Simulation summary

compound, method, remark, result
splitting of a free GaO(OH) molecule into neutral Ga(OH) and O fragments, CCSD(T)//ωB97X-D3(BJ), not checked against measurements, bond cleavage energy at 0 K 3.28 eV
PH3⁺ + Ir⁻ ion-pair channel in gas-phase electron–Ir(PH3) collisions, ωB97M-V//ωB97X-D3(BJ), not checked against measurements, thermochemical reaction threshold ΔE(0 K) 10.40 eV